Calculated properties

When the gas-phase reaction CH3CH(CH3)NH2 → CH3CHCH2 + NH3 is calculated with PBE0-D3(BJ) (remark: not checked against measurements), the enthalpy of reaction at 298 K is 72.6 kJ/mol and the reaction entropy change, ΔS_r, at 298 K and 1 bar is 157 J/(mol K). When the gas-phase reaction WCl5 + cyclo[NHSiH2NHSiH2] → W(NHSiH2NHSiH2Cl)Cl4 (second reactant: a molecular model of a silazane ring of two Si; surface modeled: silicon nitride) is calculated with PW6B95-D3(BJ)//ωB97X-D3(BJ) (remark: not checked against measurements; a structure keeps a stray imaginary mode; strong spin-orbit coupling is left out), the ΔH_rxn at 298 K is -152.5 kJ/mol. When the gas-phase reaction LaEt3 + NH3 → LaEt2(NH2) + C2H6 is calculated with PBE0-D3(BJ) (remark: not checked against measurements), the enthalpy of reaction at 298 K is -105.8 kJ/mol and the ΔS(298 K, 1 bar) for the reaction is 16 J/(mol K). When the gas-phase reaction Si(iBu)(OMe)3 → SiH(OMe)3 + Me2C=CH2 is calculated with r²SCAN-D4//PBE0-D3(BJ) (remark: not checked against measurements), the enthalpy of reaction at 298 K is 118.0 kJ/mol. We ran PW6B95-D3(BJ)//ωB97X-D3(BJ) on the bimolecular gas-phase exchange MoO2Br2 + SiH2I2 → MoO2BrI + SiH2BrI (remark: not checked against measurements) and found that its ΔH_rxn at 298 K is -6.3 kJ/mol. We ran PBE0-D3(BJ)//ωB97X-D3(BJ) on the gas-phase reaction CH3C(O)OH + Si(OCH3)(OSiH3)3 → CH3OH + Si(OSiH3)3(OC(O)(CH3)) (second reactant: a molecular model of a methoxy group; surface modeled: silica) (remark: not checked against measurements) and found that its ΔH_rxn at 298 K is 5.3 kJ/mol. When the gas-phase reaction AlH(CH3)Cl → Al(CH3) + HCl is calculated with optB88-vdW//PBE0-D3(BJ) (remark: the same calculation in ωB97M-V missed its lab check), the enthalpy of reaction at 298 K is 265.4 kJ/mol. When the gas-phase reaction SiH3N(C(CH3)(NCH3))(CH3) → SiH3N(C(CH3)(N))(CH3) + CH3 is calculated with rev-vdW-DF2//PBE0-D3(BJ) (remark: not checked against measurements), the enthalpy of reaction at 298 K is 331.9 kJ/mol. We ran ωB97M-V//ωB97X-D3(BJ) on the gas-phase ligand exchange Ru(C2H5)Cp(CO)2 + AlCl3 → Ru(C2H5)Cl(CO)2 + AlCpCl2 (remark: not checked against measurements) and found that its ΔH_rxn at 298 K is 156.2 kJ/mol, its Gibbs free energy of reaction at 100 °C and 1 bar is 143.7 kJ/mol, its Gibbs free energy of reaction at 200 °C and 1 bar is 140.2 kJ/mol, its Gibbs free energy of reaction at 300 °C and 1 bar is 136.8 kJ/mol and its Gibbs free energy of reaction at 400 °C and 1 bar is 133.3 kJ/mol. We ran CCSD(T)//PBE0-D3(BJ) on the gas-phase reaction HCOOH → COOH + H (remark: not checked against measurements) and found that its enthalpy of reaction at 298 K is 411.0 kJ/mol. When the gas-phase reaction Ti(NMe2)3(NiPr2) → TiH(NMe2)3 + iPrN=CMe2 is calculated with ωB97M-V//PBE0-D3(BJ) (remark: not checked against measurements), the enthalpy of reaction at 298 K is 160.7 kJ/mol, the reaction Gibbs free energy at 298 K and 1 bar is 100 kJ/mol, the reaction Gibbs free energy at 500 K and 1 bar is 57 kJ/mol and the reaction Gibbs free energy at 700 K and 1 bar is 15 kJ/mol. We ran PW6B95-D3(BJ)//ωB97X-D3(BJ) on the reaction ScCl3(g) + SiH4(g) → Sc(SiH3)Cl2(g) + HCl(g) (remark: not checked against measurements) and found that its ΔH_rxn at 298 K is 219.8 kJ/mol.